MACE-MPA-0 (machine-learned potential) predicts that rhombohedral Al6Si5 (R-3c) has a formation energy from the elements of 0.15 eV atom⁻¹.
PBEsol+D3(BJ) predicts that TeP2O6F2 (P-3) (remark: doubtful: it includes the strain energy of another functional's geometry) has a formation energy from the elements of -2.01 eV atom⁻¹.